{"formula": "interface of Ga0.3125In0.6875As with In0.9375Al0.0625As0.6875P0.3125 on In0.75Ga0.25As(001)", "xc": "HSE06 with spin–orbit coupling", "electron barrier from the first layer into the second [eV]": 0.190, "hole barrier from the first layer into the second [eV]": 0.150, "calculated first layer's gap [eV]": 0.412, "calculated second layer's gap [eV]": 0.752}
{"formula": "interface of Mg0.8125Hg0.1875Se with Hg0.25Zn0.125Mg0.625Se on Mg0.8125Hg0.1875Se(001)", "xc": "HSE06 with spin–orbit coupling", "electron barrier from the first layer into the second [eV]": -0.195, "hole barrier from the first layer into the second [eV]": -0.228, "calculated first layer's gap [eV]": 2.466, "calculated second layer's gap [eV]": 2.043}
{"formula": "Sr0.5Pb0.5TiO3/AgTaO3 on AgTaO3(001)", "xc": "a dielectric-dependent hybrid with spin–orbit coupling", "remark": "this method failed a lab check: barrier for electrons", "electron barrier from the first layer into the second [eV]": 0.224}
{"formula": "interface of InP0.5625As0.4375 with In0.6875Al0.3125As0.1875P0.8125 on InP(001)", "xc": "HSE06 with spin–orbit coupling", "electron barrier from the first layer into the second [eV]": 0.530, "hole barrier from the first layer into the second [eV]": 0.271, "calculated first layer's gap [eV]": 0.896, "calculated second layer's gap [eV]": 1.697}